Q: What does PBE give for CsSn2IrS6 in P-31m?
A: The enthalpy of formation is -0.69 eV/atom.

Task: estimate the PBE result for Cr5MnB4 in P4/m.
Answer: modulus of elasticity in shear 201 GPa and Young's modulus E 488 GPa

Task: estimate the r2SCAN with spin-orbit coupling result for K2TlVO4 in I-42m.
Answer: spin splitting at the top of the valence band with the r2SCAN meta-GGA 0.000 meV, α_R (VBM, r2SCAN) 0.02 eV Å, r²SCAN spin-splitting energy ΔE at the CBM 137 meV and valley splitting Δ_v of the valence band edge at the r²SCAN level 0.000 meV

Q: What does r2SCAN give for cubic antiperovskite manganese copper nitride?
A: The modulus of elasticity in shear is 99 GPa and the Young's modulus E is 237 GPa.

Q: What does r2SCAN give for GdC4 in P21/c?
A: The V/N is 11.7 Å^3/atom.

Q: What does r2SCAN+U give for Cr2OF5 in I-4m2?
A: The enthalpy of formation is -2.72 eV/atom.

Task: estimate the PBE result for Fe3Sn2F13 in C2.
Answer: net spin moment 0.00 μ_B/atom

Task: estimate the PBE result for Ti3MoAl2 in P-3m1.
Answer: enthalpy of formation -0.38 eV/atom

Task: estimate the HSE06 result for CsBi2CuS4 in Cmc21.
Answer: calculated minimum direct band gap 1.27 eV

Task: estimate the r2SCAN result for AuGeAs in C2.
Answer: enthalpy of formation -0.10 eV/atom

Task: estimate the r2SCAN+rVV10 result for Pd2GaBr7 in P-1.
Answer: net spin moment 0.00 μ_B/atom

Task: estimate the r2SCAN result for AcCdInO4 in Pnma.
Answer: enthalpy of formation -2.26 eV/atom

Q: What does r2SCAN+rVV10 give for MgNi4P2 in P42/mnm?
A: The V/N is 11.9 Å^3/atom.

Q: What does r2SCAN+U give for Mn2RuO6 in P42/mnm?
A: The calculated band-gap energy is 0.00 eV.

Q: What does r2SCAN give for LiAlGe in F-43m?
A: The ρ is 3.33 g/cm^3, the energy above the convex hull of competing phases is -153 meV per atom and the cohesive energy is 3.37 eV/atom.

Task: estimate the HSE06 result for BiSbTeS2 in P21/c.
Answer: calculated minimum direct band gap 1.59 eV

Q: What does PBE give for K3O(NO2) in I4cm?
A: The ρ is 2.11 g/cm^3, the energy above the convex hull of competing phases is -11 meV per atom and the cohesive energy is 3.46 eV/atom.

Q: What does G0W0 with the Bethe-Salpeter equation (from r2SCAN) give for Li3PS4 (lithium orthothiophosphate) in I-42m?
A: The calculated E_g^opt (G0W0+BSE) is 4.18 eV, the energy of the lowest-lying direct excitonic state at the G₀W₀+BSE level is 4.18 eV and the calculated excitonic binding energy entering the optical bandgap is 0.88 eV.

Task: estimate the r2SCAN result for double perovskite Sr2InSbO6.
Answer: net spin moment 0.00 μ_B/atom

Q: What does r2SCAN give for RbCu3O4 in P4/mmm?
A: The calculated band-gap energy is 0.59 eV.

Q: What does PBE give for GdPdHg in P-62m?
A: The maximum local magnetic moment is 6.97 μ_B, the saturation magnetisation μ_0M_s is 0.00 T, the magnitude of the spin polarization at the Fermi level is 0.0 % and the energy change from FM to the most stable non-FM ordering is -3 meV per magnetic atom.

Q: What does r2SCAN give for Pt6TlGe in I-42m?
A: The ρ is 18.64 g/cm^3, the energy above the convex hull of competing phases is 57 meV per atom, the cohesive energy is 5.16 eV/atom and the total density of states (TDOS) at E_F is 0.53 per eV per atom.

Task: estimate the r2SCAN+rVV10 result for LaAlN2 in P4/nmm.
Answer: ρ 6.14 g/cm^3 and cohesive energy 5.95 eV/atom

Q: What does r2SCAN give for TiFeSi in P-62m?
A: The saturation magnetisation μ_0M_s is 0.14 T and the magnitude of the spin polarization at the Fermi level is 29 %.